DFT results

| Crystal | Symmetry | Method | E_form [eV atom⁻¹] |
|---|---|---|---|
| Ga2Al2As3Sb | Cmm2 | PBEsol | -0.28 |